When Au in the Σ5 (001) twist grain boundary of FCC Cu (most favorable segregation site, 1 solute per 0.64 nm²) is calculated with r²SCAN, the nearest Cu neighbor distance of the Au solute is 2.65 Å, the atoms-in-molecules (AIM) charge of the Au solute atom is -0.53 e and the volume of the Voronoi polyhedron around the Au solute is 13.8 Å3.